DFT results

W$_{2}$CrSe$_{4}$Te$_{2}$ in P3m1, trigonal; rev-vdW-DF2 (remark: doubtful); mean electron effective mass: 1.78 m_e
Cd2Be3S5 in I-4m2; hybrid DFT (HSE06); mean electron effective mass: 0.27 m_e